PET-MAD-S 1.6 (machine-learned potential) predicts that MgGa2GeN4 in Pmm2 (biaxial ε_∥ = +2%, (001) plane) has a wavenumber of the lowest-lying optical phonon at the Brillouin zone centre (negative if imaginary) of 150.4 cm-1.